Q: What does SevenNet-l3i5 (machine-learned potential) give for Mn2Pd3Ag3 (space group I4mm) (-1.5% uniaxial strain along [001])?
A: The mean atomic volume is 16.1 Å³/atom.

Task: estimate the PBEsol result for MgZnSe2 (space group No. 156) ((0001)-plane biaxial strain: +1.6%).
Answer: a-axis lattice constant 4.151 angstrom, unit-cell edge length c 6.629 angstrom, crystallographic density Dx 4.156 g/cm3, average nearest-neighbour interatomic distance 2.487 angstrom, minimum first-shell distance around Mg 2.545 angstrom and longest Mg–neighbour distance in the first coordination sphere 2.587 angstrom

Task: estimate the HSE06@PBE result for SnGeSiS6 (space group No. 9) ((001)-plane biaxial strain: -3%).
Answer: calculated band gap 2.70 eV

Q: What does PBEsol give for Zn3SeTe2 (space group No. 156) ((0001)-plane biaxial strain: -1%)?
A: The me* is 0.09 m₀.

Task: estimate the PBE+D3(BJ) result for WNb3S8 (space group No. 187) ((0001)-plane biaxial strain: +2%).
Answer: mean atomic volume 19.0 Å³/atom

Q: What does PBE give for niobium phosphide (space group No. 109) ((110)-plane biaxial strain: -3%)?
A: The mean atomic volume is 15.2 Å³/atom.

Q: What does MACE-MPA-0 (machine-learned potential) give for Li2MgNb2O7 (space group No. 139)?
A: The mean atomic volume is 12.2 Å³/atom.

Task: estimate the PBE+D4 result for Cd5S3Se2 (space group No. 160) (+0.75% uniaxial strain parallel to [0001]).
Answer: me* 0.09 m₀

Task: estimate the rigid-ion Morse (force field) result for rutile germanium dioxide (space group No. 136).
Answer: relative energy E_rel (reference: Fd-3m structure) -57.83 meV/atom

Task: estimate the PBE result for Hf3Nb2Se8Te2 (space group No. 156) (at the lattice parameters of Hf3V2Se8Te2).
Answer: DOS near EF (about ±0.4 eV) 0.403 states/eV per atom

Task: estimate the HSE06@PBE result for Ga6PAs5 (space group Cm) (-0.75% biaxial strain in the (001) plane).
Answer: calculated minimum vertical band gap 1.202 eV

Q: What does LDA give for Fe2CoNiB2 (space group No. 42) (biaxially strained by +2.25% in the (001) plane, cell otherwise fixed)?
A: The calculated band gap is 0.00 eV.